DFT results

Formula & Space group & System & Method & Remark & Formation energy [eV/atom] & expt. \\
\hline
Hg2ZnCd3S2Se4 & P1 & - & PET-OMat-S+D3(BJ) (machine-learned potential) & - & -0.5 & - \\
K2TiBr4I2 & C2/m & - & MS0 & doubtful: it includes the strain energy of another functional's geometry & -1.5 & - \\
InGa2AlO6 & C2/c & - & HSE06 & - & -2.1 & - \\
Ag8InGa2 & Cm & - & PBEsol & - & 0.0 & - \\
Ag6Cu3AlIn2 & C2/m & - & PBEsol & - & 0.0 & - \\
Al2SSe2 & Imm2 & - & PET-OMAD-S+D3(BJ) (machine-learned potential) & - & -0.9 & - \\
K2SiAsP & Ima2 & - & MACE-MPA-0+D3(BJ) (machine-learned potential) & - & -0.5 & - \\
Sc4Zr5 & I4/mmm & - & r²SCAN+D3(BJ)-ATM & - & 0.0 & - \\
Tl2SeI4 & I4/mmm & - & HSE06 & - & -0.5 & - \\
Ga5P2As2Sb & Cm & - & r2SCAN & - & -0.4 & - \\
Y2Ge5 & Pmmn & - & r²SCAN+rVV10 & doubtful: it includes the strain energy of another functional's geometry & -0.6 & - \\
Mg7Sn & I4/mmm & - & BEEF-vdW & doubtful: it includes the strain energy of another functional's geometry & 0.0 & - \\
CsAc2F7 & Cmmm & - & PBEsol & - & -3.8 & - \\
Ba8Zn4N4SbAs2P & Cm & - & HSE06 & - & -0.8 & - \\
InGa3As4 & Pm-3m & - & PBEsol & - & 0.0 & - \\
K2AgNiBr6 & R-3 & - & PBEsol & - & -1.0 & - \\
BiSb3P4S4 & P1 & - & vdW-DF-cx & doubtful: it includes the strain energy of another functional's geometry & -0.1 & - \\
Nb10MoWSn4 & I-42m & - & r2SCAN & - & -0.2 & - \\
Mn4CoAl5 & P4/mmm & - & r2SCAN & - & -0.4 & - \\
HfLi4Hg & C2/m & - & vdW-DF-cx & doubtful: it includes the strain energy of another functional's geometry & 0.1 & - \\
YRhPdIn & F-43m & - & r²SCAN+D3(BJ)-ATM+SOC & - & -0.8 & - \\
Bi2S3 & R-3c & - & SevenNet-l3i5 (machine-learned potential) & - & -0.3 & Bi2S3 (bismuthinite, Pnma): formation enthalpy -143.1 kJ/mol \\
FeCuAl & P4/nmm & - & PET-OMat-S (machine-learned potential) & - & -0.2 & - \\
V2WSi6 & C222 & - & LDA & doubtful: it includes the strain energy of another functional's geometry & -0.5 & - \\
CaCu2P2 & P4/nmm & - & PBEsol & - & -0.6 & - \\
GeBi2Se4 & R3m & nanosheet, number of layers: 1 & LDA & - & -0.3 & - \\
SrScAs & I4/mmm & - & r²SCAN+SOC & doubtful: it includes the strain energy of another functional's geometry & -1.1 & - \\
TaV4Ga3 & Immm & - & r²SCAN+SOC & doubtful: it includes the strain energy of another functional's geometry & -0.2 & - \\
Hf3Zr2S2Se8 & Cm & nanosheet, number of layers: 1 & TM & doubtful: it includes the strain energy of another functional's geometry & -1.4 & - \\
Zn2Sn2PBiSb2 & C2 & - & PET-OMAD-S (machine-learned potential) & - & 0.0 & - \\
CoPt3Ni3 & Imm2 & - & SevenNet-0 (machine-learned potential) & - & 0.0 & - \\
SrCa5V4O14 & Amm2 & - & r2SCAN & - & -3.0 & - \\